Calculated properties

Ba2Ta15O32 (R-3) was studied in r²SCAN, where its barium 5d density of states at the Fermi energy per eV per barium atom equals 0.023, its tantalum 5d density of states at the Fermi energy per eV per tantalum atom equals 0.54 and its oxygen 2p density of states at the Fermi energy per eV per oxygen atom equals 0.049. Within r²SCAN, CePdTl (P-62m, hexagonal) is found to have a DOS at EF of 0.86 per eV per atom.